Computed values

Formula & Symmetry & Case & Method & Remark & Result \\
\hline
BaReBi$_2$ & I$\bar{4}$m2, No. 119 & - & LDA & - & electronic density of states near the Fermi level (within about 0.2 eV) 0.835 states/eV per atom \\
ThLa & Pm$\bar{3}$m, No. 221 & lattice fixed to that of ThDy & LDA+SOC & - & electronic density of states near the Fermi level (within about 0.2 eV) 1.964 states/eV per atom; avg. Fermi velocity v$_F$ 3.492 10⁵ m/s \\
SnSi$_3$C$_2$Ge$_2$ & Pmm2, No. 25 & biaxially strained by +2.4% in the (001) plane & PBEsol & - & electronic density of states near the Fermi level (within about 0.2 eV) 0.261 states/eV per atom; average in-plane stress (tensile positive) 2.892 GPa \\
hexagonal NbTe$_{4}$W & P$\bar{6}$m2, no. 187 & under uniaxial strain of -1% in the [1$\bar{1}$00] direction & LDA & - & electronic density of states near the Fermi level (within about 0.2 eV) 0.592 states/eV per atom \\
Ge$_3$As$_5$ & R3m, No. 160 & under an applied pressure of 1 GPa & r²SCAN & doubtful: it relaxed to a cell whose proportions differ from the given one's by over 8% & electronic density of states near the Fermi level (within about 0.2 eV) 0.289 states/eV per atom \\
HfSi$_3$C$_2$Ge$_2$ & Pm, No. 6 & - & PBE & - & electronic density of states near the Fermi level (within about 0.2 eV) 0.106 states/eV per atom \\
TaNb3P4 & C2/m & - & PBE & - & electronic density of states near the Fermi level (within about 0.2 eV) 0.716 states/eV per atom \\
Ta$_3$Al$_5$ & Pmmm, No. 47 & sheared by +4.5% between the [010] and [001] axes & PBEsol & - & electronic density of states near the Fermi level (within about 0.2 eV) 0.502 states/eV per atom; E$_{strain}$ 9.616 meV/atom; stress in shear 4.266 GPa \\
MnP-type CrP & Pnma, No. 62 & biaxially strained by -3% in the (100) plane & RPBE & - & electronic density of states near the Fermi level (within about 0.2 eV) 0.815 states/eV per atom; E$_{strain}$ 25.33 meV/atom; average in-plane stress (tensile positive) -11.46 GPa \\
CrMnP$_2$S$_6$ & C2, No. 5 & biaxially strained by +0.5% in the (001) plane & rev-vdW-DF2 & doubtful: the average over energy may be far from the value at the Fermi level itself, and can even change the other way & electronic density of states near the Fermi level (within about 0.2 eV) 0.225 states/eV per atom; degree of spin polarisation around E$_F$ -88.18 % \\
PtAg3 & Pm-3m & +2.25% biaxial strain in the (001) plane & PBE & - & electronic density of states near the Fermi level (within about 0.2 eV) 0.314 states/eV per atom; avg. Fermi velocity v$_F$ 8.944 10⁵ m/s; E$_{strain}$ 4.910 meV/atom; average in-plane stress (tensile positive) 1.758 GPa \\
FeTaP2Br2 & P-6m2 & - & LDA & - & electronic density of states near the Fermi level (within about 0.2 eV) 0.533 states/eV per atom \\
Sn$_2$GeSi & R3m, No. 160 & - & PBE & - & electronic density of states near the Fermi level (within about 0.2 eV) 0.173 states/eV per atom; avg. Fermi velocity v$_F$ 4.864 10⁵ m/s \\
ZrTiSe$_4$ & P2/m, No. 10 & biaxially strained by -3% in the (100) plane & LDA & - & electronic density of states near the Fermi level (within about 0.2 eV) 0.261 states/eV per atom; E$_{strain}$ 18.48 meV/atom; average in-plane stress (tensile positive) -4.578 GPa \\
CoPt$_2$NiSi$_4$ & Pm, No. 6 & uniaxially strained by -2% along [001] & PBEsol & - & electronic density of states near the Fermi level (within about 0.2 eV) 0.257 states/eV per atom; E$_{strain}$ 3.587 meV/atom; uniaxial stress (tension positive) -4.218 GPa \\
ReSSe & P$\bar{6}$m2, No. 187 & - & LDA & - & electronic density of states near the Fermi level (within about 0.2 eV) 0.837 states/eV per atom \\
TaSi$_2$ & I4/mmm, No. 139 & - & PBEsol & - & electronic density of states near the Fermi level (within about 0.2 eV) 0.282 states/eV per atom; avg. Fermi velocity v$_F$ 7.567 10⁵ m/s \\
Co$_3$PtGeSi$_3$ & Pm, No. 6 & lattice fixed to that of Co$_3$NiGeSi$_3$ & PBEsol & - & electronic density of states near the Fermi level (within about 0.2 eV) 0.316 states/eV per atom \\
ZrN & P6$_3$/mmc, No. 194 & - & PBE & - & electronic density of states near the Fermi level (within about 0.2 eV) 0.365 states/eV per atom \\
C15 NbCr2 & Fd-3m & - & WC & - & electronic density of states near the Fermi level (within about 0.2 eV) 1.119 states/eV per atom \\
WHfTe$_4$ & P$\bar{6}$m2, No. 187 & lattice fixed to that of WReTe$_4$ & LDA+SOC & - & electronic density of states near the Fermi level (within about 0.2 eV) 0.404 states/eV per atom \\
InBSb$_2$ & R3m, No. 160 & under an applied pressure of 3 GPa & PBEsol & - & electronic density of states near the Fermi level (within about 0.2 eV) 0.283 states/eV per atom; avg. Fermi velocity v$_F$ 5.296 10⁵ m/s \\
PtCuSn2 & P-3m1 & +1.6% biaxial strain in the (0001) plane, other dimensions held & PBE & - & electronic density of states near the Fermi level (within about 0.2 eV) 0.402 states/eV per atom; avg. Fermi velocity v$_F$ 8.518 10⁵ m/s \\
CSi7 & P3m1 & at 6 GPa & PBEsol & - & electronic density of states near the Fermi level (within about 0.2 eV) 0.118 states/eV per atom \\